Task: estimate the DFT-r2SCAN result for AgCuS4W (I222).
Answer: electronic permittivity by r2SCAN 5.53

Q: What does HSE06+D3 give for AsBa2F (Pca2_1)?
A: The theoretical band gap is 1.83 eV.

Task: estimate the DFT (LDA) result for CsCu7Sn8 (P-3m1).
Answer: net magnetic moment 0.00 μB per atom

Task: estimate the r2SCAN+rVV10 result for Br5Pr2 (P2_1/m).
Answer: bulk modulus 29 GPa

Q: What does r2SCAN+rVV10 give for a (10-1) slab of MgN2W (P2_1/m)?
A: The surface energy is 1.53 J/m².

Q: What does DFT-HSE06 give for Ga6O14Sr4 (R3)?
A: The theoretical band gap is 4.07 eV.

Task: estimate the DFT-HSE06 result for CuOSY (P4/nmm).
Answer: net magnetic moment 0.00 μB per atom

Task: estimate the DFT-r2SCAN result for Ac2O2S (P-3m1).
Answer: theoretical band gap 3.46 eV